Computed values

NbN (P-6m2), vacancy-mediated Pd diffusion, on Nb's site, paired with a vacancy of Nb, rich limits set by the pure elements or spontaneous vacancies, ignoring other compounds by PBEsol on r2SCAN geometries (remark: the same calculation in r2SCAN missed its lab check; diffusion in real samples may be far faster) → activation energy for diffusion including vacancy formation in the niobium-rich limit 5.85 eV, activation energy for diffusion including vacancy formation in the nitrogen-rich limit 3.19 eV
α-Al2O3, Se_O, charge +1, spin 1/2, about C2 symmetry, nucleus: Se with 4 Al at 2.18 to 2.33 Å, part of the defect and with the most spin by HSE (remark: this charge is never the stable one; the isotropic part lacks core polarization; in a test radical the isotropic part was over 25% off the all-electron value) → ⁷⁷Se isotropic hyperfine constant a_iso 31.3 MHz, axial part b of the ⁷⁷Se hyperfine interaction (A∥ = a_iso + 2b) 386 MHz
uncovered Ag(111) surface, reaction N2H4 → NHNH2* + H* (dissociative adsorption), 1.15 nm² cell by r2SCAN+rVV10 (remark: not checked against measurements) → adsorption energy before reaction (negative if bound) -0.71 eV, overall reaction energy, from the separated reactants to the product 0.62 eV, product energy referenced to the separated reactants, at the energetically preferred site found 0.20 eV
interstitial oxygen near the interface between amorphous HfO2 and the underlying amorphous Al2O3, 1.8 Å into the amorphous HfO2 from interface 1, bonded to 2 Al + 1 O at charge +2, bonded to 4 Al at charge -2 by r²SCAN (remark: one site in one model; shallow levels aren't counted; the defect moves or rebonds away from this site; its depth differs with its charge) → energetically favored charge state with the Fermi level at the top of the valence band of amorphous HfO2 0.00 e, q(EF = E_CBM), a-HfO2 -2 e
the reaction Ru(cymene)(tmm)(g) + 14 HCHO(g) → Ru(s) + 7 C2H2(g) + 14 CO(g) + 17 H2(g), cymene: p-cymene, tmm: trimethylenemethane by optB88-vdW//rev-vdW-DF2 (remark: this method missed its lab check, putting depositions too far uphill) → ΔEel for the reaction 21.85 eV, free energy change of the reaction at 200 °C, 1 bar of each gas 3.15 eV, free energy change of the reaction at 300 °C, 1 bar of each gas 0.02 eV, free energy change of the reaction at 400 °C, 1 bar of each gas -3.15 eV
unmodified platinum (111), ordered monolayer of the alkyne C12H5F17 (R-C≡CH → RCC* + ½ H2, R = 1H,1H,2H,2H-perfluorodecyl), 3 molecules per nm², 1 per cell by rev-vdW-DF2 (remark: not checked against measurements) → average reaction energy per adsorbate (uncoated surface and gas as reference, negative = favourable) -2.10 eV, area-normalized reaction energy with respect to the uncoated substrate and the vapor (negative values favorable) -6.3 eV/nm², work function of the bare surface 5.98 eV
6-layer WS2 with AbA BcB CaC AbA CaC AbA stacking, sites lettered from the bottom, anions in capitals by HSE06 on r2SCAN+rVV10 geometries (remark: not checked against measurements) → fraction of the CBM state localized on layer 5 from the bottom 0.00 %, fraction of the CBM state localized on layer 6 from the bottom 0.00 %
gas-phase silylation MoO2(acac)2 + SiHCl3 → MoO2(SiCl3)(acac) + Hacac, Hacac: acetylacetone (enol), acac: acetylacetonate by transition-state theory with Eckart tunneling on PBE0-D3(BJ)//ωB97X-D3(BJ) (remark: not checked against measurements; a far lower saddle may exist; another path may be far faster) → log10 k at 100 °C (high-pressure limit, k in cm³ molecule⁻¹ s⁻¹) -39.8, log10 k at 200 °C (high-pressure limit, k in cm³ molecule⁻¹ s⁻¹) -34.8, log10 k at 300 °C (high-pressure limit, k in cm³ molecule⁻¹ s⁻¹) -31.5, log10 k at 400 °C (high-pressure limit, k in cm³ molecule⁻¹ s⁻¹) -29.2
interstitial H near the polar-face SiO2/4H-SiC interfaces, model 3, 2.0 Å into the amorphous SiO2 from interface 2, the C face, (000-1), of 4H-SiC against SiO2, bonded to 1 C at charge +1, bonded to 1 C at charge -1, Fermi level at the VBM of 4H-SiC, against H2 molecules by HSE (remark: one site in one model; includes a wider rearrangement of the stack; its depth differs with its charge; not checked against measurements) → E^f (q = -1) 1.38 eV
MgO (Fm-3m), B on Mg's site, charge 0, C3v symmetry by RPBE at r2SCAN's lattice → average distance between the defect B atom and 3 neighboring O atoms 1.549 Å
reaction Rh(EtCp)(cod)* → Rh(cyclo[C(CHCH3)CHCHCHCH])(cod)* + H* on Rh(211) precovered with 11.2 H per nm², 1.78 nm² cell, cod: 1,5-cyclooctadiene by rev-vdW-DF2 → C-H bond length in the transition state (breaking bond) 1.61 Å, ν‡ (magnitude of the imaginary frequency, fixed slab) 666 cm^-1, net Bader charge of the adsorbate at the transition state 0.25 e, ZPE difference between transition state and initial state -0.13 eV
SnF4(001), reaction Sn* + F* + Zn(C2H5)2(g) → Sn(C2H5)* + ZnF(C2H5)(g) at a top Sn atom (originally bonded to 6 F), 1.65 nm² cell by ωB97M-V//r2SCAN+rVV10 (remark: not checked against measurements) → reaction energy of ligand uptake -1.36 eV
gas-phase abstraction Al(CH3CH(CH3)O)(CH3)2 + CF3 → Al(CH3CH(CH3)O)(CH2)(CH3) + CHF3 by transition-state theory with Eckart tunneling on ωB97M-V//ωB97X-D3(BJ) → base-10 logarithm of the high-pressure-limit probability of reaction per collision at 100 °C -9.3, base-10 logarithm of the high-pressure-limit probability of reaction per collision at 200 °C -8.7, base-10 logarithm of the high-pressure-limit probability of reaction per collision at 300 °C -8.3, base-10 logarithm of the high-pressure-limit probability of reaction per collision at 400 °C -8.0
the gas-phase ligand exchange SiHCl2CH2CH3 + Zn(C2H5)2 → SiCl2(CH2CH3)2 + ZnH(C2H5) by transition-state theory with Eckart tunneling on ωB97M-V//ωB97X-D3(BJ) (remark: not checked against measurements) → base-10 logarithm of the high-pressure-limit probability of reaction per collision at 100 °C -22.7, base-10 logarithm of the high-pressure-limit probability of reaction per collision at 200 °C -19.5, base-10 logarithm of the high-pressure-limit probability of reaction per collision at 300 °C -17.3, base-10 logarithm of the high-pressure-limit probability of reaction per collision at 400 °C -15.8
amorphous SiO2 with 4.1 OH per nm², C atom (in C2H7O3Si; bonded to 3 H and O; one of 2 alike) of the adsorbed product of the step O-Si(OMe)3* + H2O → O-Si(OH)(OMe)2* + MeOH (earlier: Si(OMe)4 binds at O-H and loses OMe as MeOH), coverage 0.69 per nm² by r2SCAN on r2SCAN+rVV10 geometries (remark: one small patch, and a learned potential made the glass; the surface is metastable, as it has a lower form; the product may have lower forms) → ground-state partial charge on C from Bader analysis 0.51 e, Bader charge on C in the core-hole state, including the charge of the hole -0.54 e, ΔN_Bader of the adsorbate (core-hole state minus ground state, overestimates charge transfer) 0.06, range of initial-state C 1s core-level shifts among like atoms (max − min) 0.29 eV
o-HfO2 (Pca2_1), (Al_Hf–F_O) defect complex, charge -1, spin 1/2, on the O site with 3 Hf at a mean 2.10 Å, about C1 symmetry, nucleus: O with 4 Hf at 2.10 to 2.27 Å, 2.27 Å from the atom with the most spin by HSE (remark: this charge is never the stable one; the electron may be partly the host's own) → principal component of A(¹⁷O) with the smallest absolute value -7.66 MHz, ¹⁷O HFC principal value Aii (second largest in magnitude) -8.09 MHz, principal component of A(¹⁷O) with the largest absolute value -28.3 MHz, core-polarization contribution to the ¹⁷O isotropic hyperfine coupling constant 4.55 MHz